First-principles data

| Compound | Symmetry | Functional | Result |
|---|---|---|---|
| Ag4Zn | Immm | r²SCAN | computed band gap 0.0 eV |
| Y2MgTe4 | C2/m, #12 | r2SCAN+rVV10 | volume 32 Å³/atom |
| Zr4PdN2 | Cmcm, #63 | r²SCAN | reflectance (450 nm) 45 %; reflectance (550 nm) 49 %; reflectance (633 nm) 52 %; reflectance (650 nm) 52 % |
| SrLaAgGe | F-43m | r²SCAN | electrons per atom (filled shells, La 5d) 2.2; band centre from the Fermi level (filled shells, La 5d) -2.33 eV; electrons per atom (filled shells, La 4f) 0.2; band centre from the Fermi level (filled shells, La 4f) -1.42 eV; electrons per atom (filled shells, Ag 4d) 9.8; band centre from the Fermi level (filled shells, Ag 4d) -5.26 eV |
| Rb3Ag2Cl5 | Immm, #71 | r2SCAN+rVV10 shifted to the HSE06 gap | onset of direct absorption at 1 per μm 4.53 eV; computed onset above band gap 0.90 eV; onset of direct absorption at 10 per μm 5.75 eV; direct absorption at 589 nm 0.00 per μm; efficiency of an ideal solar cell 0.5 μm thick by direct absorption 0.0 % |
| PrNiIn4 | Cmcm | r²SCAN | energy of formation -0.5 eV/atom |
| Er2MgGe2 | P4/mbm, #127 | r²SCAN | unscreened plasma energy of free electrons 2.81 eV; least unscreened plasma energy over polarisations 2.46 eV; lowest plasmon 15.12 eV; sunlight absorbed by an opaque piece 53 %; daylight through a 10 nm film 22 %; width of hyperbolic range 0.00 eV |
| Ba2Al6O11 | Pnnm | r²SCAN | volume 13 Å³/atom |
| MgGa2SiAs4 | I-42m | r²SCAN | volume 23 Å³/atom |
| SnNbS2 | P63/mmc, #194 | r²SCAN | mean Bader charge (Sn) 0.43 e; mean Bader charge (Nb) 1.57 e; mean Bader charge (S) -1.00 e |
| LaNiRu2Ga4 | R-3m | r²SCAN | energy of formation -0.5 eV/atom |
| Tl4OTe | P21/m, #11 | r2SCAN+rVV10 | energy of formation -0.5 eV/atom |
| Zr2CSb | R-3m, #166 | r²SCAN | energy of formation -0.8 eV/atom |
| C9H20LiN3O2S | P-1 | r2SCAN+rVV10 shifted to the HSE06 gap | refractive index at long wavelengths 1.59; electronic permittivity 2.54; refractive index at 589 nm 1.61; birefringence at long wavelengths 0.140; birefringence at 589 nm 0.153; Abbe number 48 |
| La3Cu7Zn2 | R-3m | r²SCAN | nearest neighbours (Cu–Zn) 2.47 Å; nearest neighbours (Cu–Cu) 2.55 Å; nearest neighbours (La–Cu) 3.03 Å; nearest neighbours (La–Zn) 3.14 Å |
| FeTa2S5 | Cmcm, #63 | r2SCAN+rVV10 | sizes of spin moments (with spin-orbit coupling, Fe) 1.98 μB |